Compound, Case, Theory, Minimum Co-Co interatomic distance in the cluster [angstrom], Shortest interatomic distance to N in the surface [angstrom], "net atomic charge summed over the cluster, Bader method [e]", sum of the Hirshfeld spin moments of the cluster atoms [μ_B], Cluster–substrate binding energy excluding the relaxation of the detached cluster (positive = bound) [eV]
Co_3/AlN(10-10) (clean surface), most stable isomer not lying flat on the surface, r2SCAN+rVV10, 2.22, 1.98, -0.12, 5.1, 4.56